DFT results

r2SCAN run on orthorhombic WRh2Ir in Cmcm finished: real part ε1 of the complex permittivity for 633 nm light = 20, absorptive part ε2 of the complex permittivity for 633 nm light = 41
r2SCAN run on tetragonal BaSrRu2Ge2 in P4mm finished: real part ε1 of the complex permittivity for 633 nm light = 3.7, absorptive part ε2 of the complex permittivity for 633 nm light = 13
r2SCAN run on tetragonal Cu4Au5Ga in P4/mmm finished: real part ε1 of the complex permittivity for 633 nm light = -14, absorptive part ε2 of the complex permittivity for 633 nm light = 6.4
r2SCAN run on monoclinic Pd8AuAl2 in C2/m finished: real part ε1 of the complex permittivity for 633 nm light = -9.0, absorptive part ε2 of the complex permittivity for 633 nm light = 18
r2SCAN run on tetragonal CaPtCuSi2 in I-4m2 finished: real part ε1 of the complex permittivity for 633 nm light = -6.2, absorptive part ε2 of the complex permittivity for 633 nm light = 10
r2SCAN run on tetragonal ScRhGe in P4/nmm finished: real part ε1 of the complex permittivity for 633 nm light = 11, absorptive part ε2 of the complex permittivity for 633 nm light = 17
r2SCAN run on tetragonal BaMgRhIn2 in P4/mmm finished: real part ε1 of the complex permittivity for 633 nm light = 8.9, absorptive part ε2 of the complex permittivity for 633 nm light = 17
r²SCAN+rVV10 run on rhombohedral TiSe2 in R-3m finished: real part ε1 of the complex permittivity for 633 nm light = -0.89, absorptive part ε2 of the complex permittivity for 633 nm light = 7.7
r2SCAN run on tetragonal MgCuSi2As4 in I-4 finished: real part ε1 of the complex permittivity for 633 nm light = 8.5, absorptive part ε2 of the complex permittivity for 633 nm light = 1.7
r2SCAN run on rhombohedral Sc4Ru2CuGa in R-3m finished: real part ε1 of the complex permittivity for 633 nm light = 4.8, absorptive part ε2 of the complex permittivity for 633 nm light = 12
r²SCAN+rVV10 run on monoclinic Sr2Pt in C2/m finished: real part ε1 of the complex permittivity for 633 nm light = -2.9, absorptive part ε2 of the complex permittivity for 633 nm light = 8.1
r2SCAN run on tetragonal CaMg8Pd4 in I4/mmm finished: real part ε1 of the complex permittivity for 633 nm light = -13, absorptive part ε2 of the complex permittivity for 633 nm light = 11
r2SCAN run on BaAu3Al in Immm finished: real part ε1 of the complex permittivity for 633 nm light = -6.2, absorptive part ε2 of the complex permittivity for 633 nm light = 12
r2SCAN run on monoclinic La2PtAu2 in C2/m finished: real part ε1 of the complex permittivity for 633 nm light = -2.0, absorptive part ε2 of the complex permittivity for 633 nm light = 11
r2SCAN run on rhombohedral Li4Pd3Si in R32 finished: real part ε1 of the complex permittivity for 633 nm light = -3.6, absorptive part ε2 of the complex permittivity for 633 nm light = 13
r2SCAN run on monoclinic TaNb5C6 in C2/m finished: real part ε1 of the complex permittivity for 633 nm light = -3.3, absorptive part ε2 of the complex permittivity for 633 nm light = 9.6
r2SCAN run on In2Ga4Al in Cmmm finished: real part ε1 of the complex permittivity for 633 nm light = -55, absorptive part ε2 of the complex permittivity for 633 nm light = 17
r2SCAN run on YIrB in P-6m2 finished: real part ε1 of the complex permittivity for 633 nm light = 1.7, absorptive part ε2 of the complex permittivity for 633 nm light = 9.9
r2SCAN run on tetragonal Mg5NiAg in P4/mmm finished: real part ε1 of the complex permittivity for 633 nm light = -16, absorptive part ε2 of the complex permittivity for 633 nm light = 18
r2SCAN run on BaAc2Tl3 in P4/mmm finished: real part ε1 of the complex permittivity for 633 nm light = -12, absorptive part ε2 of the complex permittivity for 633 nm light = 20
r2SCAN run on hexagonal Mg14CuGa in P-6m2 finished: real part ε1 of the complex permittivity for 633 nm light = -35, absorptive part ε2 of the complex permittivity for 633 nm light = 14
r2SCAN run on YSc2SnC in P4/mmm finished: real part ε1 of the complex permittivity for 633 nm light = 8.0, absorptive part ε2 of the complex permittivity for 633 nm light = 17
r2SCAN run on orthorhombic CdPdRh2O6 in Cmmm finished: real part ε1 of the complex permittivity for 633 nm light = 8.5, absorptive part ε2 of the complex permittivity for 633 nm light = 3.1
r2SCAN run on tetragonal HfPd5Sb in P4/mmm finished: real part ε1 of the complex permittivity for 633 nm light = 7.6, absorptive part ε2 of the complex permittivity for 633 nm light = 30